Crystal; System; Method; Remark; Result
interfacial O vacancy in the SiO2/Si(001) model 3; 0.1 Å into the amorphous SiO2 from interface 1, total charge 0, reaction: Si-Si + H2O → Si-OH + H-Si; HISS; "one path at one site in one model; not checked against measurements"; "initial-state energy on the reaction path, measured from the bare neutral site and isolated H2O 0.28 eV; ETS relative to neutral site + H2O(g) 2.17 eV; EFS relative to neutral site + H2O(g) -0.53 eV"
O vacancy near the interface of SiO2 on Si0.5Ge0.5(001) strained to Si; 0.9 Å into the Si0.5Ge0.5 from interface 1, total charge 0, reaction: Si-Si + H2O → Si-OH + H-Si; r2SCAN+rVV10; "one path at one site in one model; the bonds that change differ from those named; the reactants have a lower arrangement; not checked against measurements"; initial-state energy on the reaction path, measured from the bare neutral site and isolated H2O -0.32 eV
O vacancy near the interface of SiO2 on Si0.75Ge0.25(110) strained to Si; 0.1 Å into the Si0.75Ge0.25 from interface 1, total charge 0, reaction: Si-Si + H2O → Si-OH + H-Si; HISS; "one path at one site in one model; an end point may not be fully relaxed; not checked against measurements"; "initial-state energy on the reaction path, measured from the bare neutral site and isolated H2O 0.10 eV; ETS relative to neutral site + H2O(g) 1.74 eV; EFS relative to neutral site + H2O(g) -0.53 eV"
a regular Si-O bond near the interface of HfO2/SiO2 on Si0.75Ge0.25(001) strained to Si; 0.5 Å into the amorphous SiO2 from interface 1, the upper (001) face of Si0.75Ge0.25 against SiO2, total charge 0, reaction: Si-O + H2O → Si-OH + H-O; HISS; "one path at one site in one model; the molecule starts bonded to another atom; may include a change elsewhere in the stack; not checked against measurements"; initial-state energy on the reaction path, measured from the bare neutral site and isolated H2O -1.59 eV
O-vacancy center near the dielectric/semiconductor interface of HfO2/SiO2/s-Si0.5Ge0.5(001) (strained to Si); 0.3 Å into the Si0.5Ge0.5 from interface 1, the upper (001) face of Si0.5Ge0.5 against SiO2, total charge 0, reaction: Si-Si + H2O → Si-OH + H-Si; HSE06; "one path at one site in one model; the molecule starts bonded to another atom; not checked against measurements"; initial-state energy on the reaction path, measured from the bare neutral site and isolated H2O -1.45 eV